Simulation summary

DFT-PBE run on TbNdNi2C8 (space group I4/mmm, #139) finished: E_f = 0.81 eV/atom
DFT-PBE run on AgNbS3 (space group R-3, #148), ordered, space group R3, 38% unlike pairs (remark: doubtful: it includes the strain energy of another functional's geometry) finished: E_f = -0.50 eV/atom
SevenNet-0 (machine-learned potential) run on Pt4S2SeTe5 (space group P3m1, #156) (remark: doubtful: it includes the strain energy of another functional's geometry) finished: E_f = -0.26 eV/atom
PET-MAD-S 1.6 (machine-learned potential) run on SnGe7Si4 (space group Cm) finished: E_f = 0.05 eV/atom
TPSS run on MgZnW2O8 (space group P2, #3) (remark: doubtful: it includes the strain energy of another functional's geometry) finished: E_f = -2.15 eV/atom
DFT-r2SCAN run on aluminum orthotantalate (space group Cmmm, #65) (remark: doubtful: it includes the strain energy of another functional's geometry) finished: E_f = -3.19 eV/atom
DFT (LDA) run on GaVSe4 (space group Cmmm, #65) (remark: doubtful: it includes the strain energy of another functional's geometry) finished: E_f = -0.35 eV/atom
DFT-PBEsol run on Ca2ZrTiO6 (space group P4/mmm, #123) finished: E_f = -3.16 eV/atom
DFT-PBE run on Ca2Ge2Se3Te3 (space group Cm, #8) (remark: doubtful: it includes the strain energy of another functional's geometry) finished: E_f = -0.67 eV/atom
DFT-PBEsol run on Al2PAs (space group R3m) finished: E_f = -0.50 eV/atom
SevenNet-l3i5 (machine-learned potential) run on La2S2Se (space group P-3m1, #164) (remark: doubtful: it includes the strain energy of another functional's geometry) finished: E_f = -1.70 eV/atom
PET-OMAD-S (machine-learned potential) run on BaNbS3 (space group P63/mmc, #194) finished: E_f = -1.54 eV/atom
DFT-PBEsol run on Sr2Pt5Cd5 (space group Amm2, #38) finished: E_f = -0.47 eV/atom
SCAN run on TiSi2O6 (space group C222, #21) (remark: doubtful: it includes the strain energy of another functional's geometry) finished: E_f = -3.13 eV/atom
PET-OMat-S (machine-learned potential) run on Ti3Mo2Cu5 (space group P3m1) finished: E_f = 0.15 eV/atom
PBEsol+SOC run on AlMoPt2 (space group Pmm2, #25) (remark: doubtful: it includes the strain energy of another functional's geometry) finished: E_f = -0.51 eV/atom
DFT-PBEsol run on CaPbS2 (space group R-3m, #166) finished: E_f = -1.37 eV/atom
DFT (LDA) run on Pb2TiNbSe6 (space group P-3m1) finished: E_f = -0.60 eV/atom
SevenNet-l3i5 (machine-learned potential) run on LaBiTi2O6 (space group P4/mmm, #123) finished: E_f = -2.61 eV/atom
DFT-PBEsol run on RuPdPtNi (space group Pmmm, #47) finished: E_f = 0.14 eV/atom
optB86b-vdW run on Fe3CoPt3Ni5 (space group Pmm2, #25) finished: E_f = -0.13 eV/atom
r2SCAN+rVV10 run on Al2AsSb (space group R3m, #160) finished: E_f = -0.37 eV/atom
WC run on Cs2HfBr3I3 (space group R3m) (remark: doubtful: it includes the strain energy of another functional's geometry) finished: E_f = -1.64 eV/atom
PBE+U run on Pb2Mn3O8 (space group R-3m, #166) finished: E_f = -1.73 eV/atom